* Ni₂Cu₃ (Immm), (100) in-plane biaxial strain of -1%: r2SCAN magnetization M 0.18 μ_B/atom
* InGaAl₃Sb₅ (Cm): r2SCAN min. In–1NN distance 2.799 angstrom, d_max from In to its first coordination shell 2.827 angstrom
* MnHg₃Se₄ (P4̄3m), (111) in-plane biaxial strain of +1%: HSEsol magnetization M 0.62 μ_B/atom
* NiPdIn₂ (Pmm2): r2SCAN DOS within ~0.4 eV of EF 0.393 states/eV per atom